Simulation summary

crystal; space group; system; functional; remark; result
tetragonal RuNi8; I4/mmm; -; PBEsol; without LO-TO splitting; highest zone-center phonon 281 cm-1
orthorhombic Nb6Mo5Pt; Immm; (0 0 1) facet, 6.8 Å film; PET-OMat-S (machine-learned potential); -; surface energy 2.76 J/m2
SnTeS4; -; Bi_Sn center in a sheet, 1 in 12; HISS; doubtful; net spin moment of the cell 1 μB
rhombohedral LuBiO3; R3c; (11-20) facet, 11.8 Å film; PBEsol; -; electron affinity 3.30 eV
trigonal Ti3VC2P2; P3m1; -; WC; -; theoretical band gap 0.00 eV
trigonal ZrMo3S5Te3; P3m1; neutral S_i center, 36-atom cell; HSE06+D3(BJ); -; "density of states within about 0.4 eV of the Fermi level 0.152 states/eV per atom; spin polarisation near the Fermi level 7.68 %; largest spin moment on one atom 0.310 μB"
tetragonal LaCo2BP; I4mm; K_La center, 1 in 5; r²SCAN+SOC; -; density of states within about 0.4 eV of the Fermi level 0.519 states/eV per atom
rhombohedral Zr8C3N4O; R-3m; B_C center, 1 in 6; PBEsol; -; density of states within about 0.4 eV of the Fermi level 0.268 states/eV per atom
pyrite platinum pernitride; -; Mn_Pt center, 12.5% Mn; PBEsol+DMFT; -; "largest lasting moment of a d shell in the paramagnet 3.244 μB; largest instantaneous moment of a d shell 3.443 μB"
Au2Ag; I4/mmm; neutral Ag vacancy, 27-atom cell; r2SCAN; -; "mean outward shift of the defect site's first shell of neighbours -0.043 Å; largest shift of a host atom 0.065 Å"
orthorhombic silver dicyanamide; Pnma; Mo_Ag center, 1 in 8; HSE06; doubtful: it includes the strain energy of another functional's geometry; substitution energy 1.73 eV
hexagonal Cr2RhN; P-6m2; neutral V_N center, 36-atom cell, from the pure elements; HSE06; doubtful: it includes the strain energy of another functional's geometry; formation energy 3.04 eV
MnS6F2; C2/m; sheet, 1 layer; SOGGA; not the ground state; electron affinity 3.97 eV
rhombohedral Ti4N3; R-3m; -; MACE-MPA-0 (machine-learned potential); -; lowest optical phonon at the zone centre (negative if imaginary) 111.9 cm⁻¹
monoclinic CSi7; C2/m; (1 0 0) facet, 3.7 Å film; MS-B86bl; -; density of states within about 0.2 eV of the Fermi level 0.395 states/eV per atom
tetragonal PdZrSb2; P4/nmm; (1 0 0) facet, 4.2 Å film; PBEsol; -; density of states within about 0.2 eV of the Fermi level 0.325 states/eV per atom
Ti2PSe2; R-3m; sheet, 3 layers; rVV10; -; work function 5.47 eV
orthorhombic La2Pd4Ga3Si; C222; -; r2SCAN; -; "lattice constant a 6.224 Å; lattice constant b 6.242 Å; lattice constant c 9.941 Å"
trigonal copper germanium selenide; P31m; -; r2SCAN; -; density of states within about 0.4 eV of the Fermi level 0.441 states/eV per atom
NbZn2Al; P4/mmm; neutral Nb vacancy, 32-atom cell; r2SCAN; -; "mean outward shift of the defect site's first shell of neighbours -0.057 Å; largest shift of a host atom 0.083 Å"
hexagonal Ca2Cu3Ge; P63/mmc; Ga_Ge center, 1 in 6; r2SCAN; -; "lattice constant a 5.334 Å; lattice constant c 8.487 Å; mean distance from the doped site to its 6 nearest neighbours 2.603 Å; change in volume per atom 0.233 %"
orthorhombic Ba2SrRuO5; Immm; -; PBEsol; -; "density 6.441 g/cm³; mean distance to the nearest neighbour 2.226 Å; lattice constant a 3.755 Å; lattice constant b 6.003 Å; lattice constant c 12.43 Å; mean distance from Ba to its 7 nearest neighbours 2.654 Å"
TiMo3Ga2C2; P3m1; (11-20) surface, 7.6 Å film; r2SCAN; -; "mean distance to the nearest neighbour 2.200 Å; distance between the film's outermost nuclei 6.281 Å; shortest distance between two atoms 1.980 Å"
orthorhombic TiPtSi2; Pmn21; (0 1 0) facet, 16.7 Å film; HSE06; -; work function 3.93 eV
monoclinic Sr3Al2P4; C2/c; Ti_Al center, 25% Ti; PBEsol; -; "net spin moment of the cell 0.950 μB; largest spin moment on one atom 0.417 μB"
tetragonal LaAgOSe; P4/nmm; (1 0 0) facet, 4.1 Å film; r2SCAN; -; surface energy 0.75 J/m2
Fe2Pd6Ag; -; film with its surfaces parallel to the (001) planes, about 8 Å thick (on the ordered crystal's own axes); HSE12s; -; magnetic moment 0.91 μB/atom
La2Pt3MnSi4; P-4m2; -; PBEsol; -; "density of states within about 0.4 eV of the Fermi level 0.549 states/eV per atom; spin polarisation near the Fermi level 2.10 %; largest spin moment on one atom 2.737 μB"
SC16 gallium arsenide; -; Mo_Ga center, 1 in 16; r2SCAN; -; "net spin moment of the cell 2.927 μB; largest spin moment on one atom 2.131 μB"
hexagonal SrMgZn; P-6m2; (11-20) facet, 7.2 Å film; HSE06; -; theoretical band gap 0.00 eV
orthorhombic Ba2Pt4Ga3Sb; C222; neutral V_Ga center (4-fold site), 30-atom cell, from the pure elements; HSE06; doubtful: it includes the strain energy of another functional's geometry; formation energy 1.12 eV
triclinic Pb5Sn2S7; P-1; (0 0 1) facet, 9.2 Å film; PBEsol; -; "mean distance to the nearest neighbour 2.689 Å; distance between the film's outermost nuclei 7.543 Å; shortest distance between two atoms 2.622 Å"